Calculated properties

Task: estimate the DFT-LDA result for wurtzite-structure AlN containing 16.7 at.% magnesium and 16.7 at.% germanium relative to total cations (stress-free, one quasi-random Al32Mg8Ge8N48 cell, single domain) (remark: not checked against measurements).
Answer: piezoelectric coefficient e33 1.45 C/m2, piezoelectric coefficient e31 -0.62 C/m2, piezoelectric coefficient e15 -0.37 C/m2 and effective e31 of a clamped film -1.07 C/m2

Q: What does DD-PBE0 on HSE06 geometries give for Cr on the Hf site (CrHf) in monoclinic HfO2 in P2_1/c, monoclinic (charge -1, spin 3/2, about C1 symmetry, nucleus: Cr with 6 O at 1.92 to 2.23 Å, part of the defect and with the most spin)?
A: The spin density integrated over the atom's Voronoi cell is 2.882 electrons.

Task: estimate the PBEsol ΔSCF on r2SCAN+rVV10 geometries result for a surface Al atom (bonded to 5 O, and to N of the adsorbate; 1.9 Å below the adsorbate-free surface's top heavy atom) beside intact adsorbed HNMe2 on am-Al2O3 with a surface OH concentration of 7.2 per nm² (coverage 0.90 per nm²) (remark: one small patch, and a learned potential made the glass; the surface is metastable, as it has a lower form; its calibration, in a metal, may not carry over).
Answer: Al 2p3/2 binding energy (referenced to the vacuum level of the adsorbate-free surface, calibrated to one measured line) 79.44 eV

Q: What does PBE0-D3(BJ)//ωB97X-D3(BJ) give for the gas-phase dissociative ionization e⁻ + GaMe2(acac) → GaMe(acac) + CH3⁺ + 2 e⁻ (acac: acetylacetonato) (remark: not checked against measurements)?
A: The thermochemical threshold at 0 K is 13.26 eV.

Task: estimate the BEEF-vdW on rescaled rev-vdW-DF2 geometries result for In in place of one Al atom in the top plane of the Al/Ni-terminated NiAl(110) surface (remark: the same calculation in rev-vdW-DF2 missed its lab check on pure metals).
Answer: substitution energy of In for Al (In referenced to gas-phase InH3 minus 3/2 H2, Al to solid Al) -1.73 eV and solute segregation energy (zero at the corresponding site 4.2 Å deep, negative where this site is more stable) -1.35 eV

Q: What does DLPNO-CCSD(T)/CBS//B3LYP-D4 plus ωB97M-V/SMD solvation give for the hydrolysis of the Si–C bond in Si(CH2SiH3)(OH)2-CH2SiH3 (a cluster model of SiC or SiCO) by water in aqueous solution (3 further explicit waters, in pure water, direct path with no adduct) (remark: this method missed its lab check)?
A: The largest free energy barrier at 25 °C measured from the reactants or any preceding minimum is 199.4 kJ mol⁻¹ and the log10 of the pseudo-first-order Eyring rate constant per bond in s⁻¹ at 25 °C in pure water is -22.1.

Q: What does DFT (PBEsol) give for La-doped wurtzite AlN with La on 25% of cation sites (stress-free, one quasi-random Al36La12N48 cell, uniform polarization reversal through the layered hexagonal structure) (remark: not checked against measurements)?
A: The polarization switching barrier is 267.0 meV per formula unit, the ΔE between final and initial polarization states, E_final − E_initial, with dopants kept on their original sites is 16.9 meV per formula unit and the ½ΔP on switching, c-axis component is 114.7 μC/cm².

Q: What does HSE06 hybrid DFT give for Ir on Ga's site in InGaZnO4 in P2/m (Ga and Zn ordered in rows, charge +1, spin 1/2, about Cs symmetry, nucleus: O with 1 Ir at 2.01 Å and 3 In at 2.21 to 2.29 Å, 2.01 Å from the atom with the most spin)?
A: The ¹⁷O Fermi contact term is -1.11 MHz, the A_dip(¹⁷O) (A∥ = A_iso + 2A_dip) is -1.48 MHz, the ¹⁷O quadrupolar coupling constant C_Q is -4.44 MHz, the EFG asymmetry (V_xx − V_yy)/V_zz is 0.06, the spin density integrated over the atom's Voronoi cell is 0.008 electrons and the atomic p spin population ρ_p (PAW sphere) is 0.003 electrons.